| compound | symmetry | theory | enthalpy of mixing ΔH_mix from the P-3m1 end members SrPb₂Te₃ and SrPb₂Se₃ [meV per atom] |
|---|---|---|---|
| Sr₂Pb₄TeSe₅ | C2/m | HSE | -2.065 |